Calculations on a (010) slab of ordered In0.25Al0.75Sb [Cm] (11.1 Å thick film) with TASK yield a computed minimum direct band gap of 1.662 eV.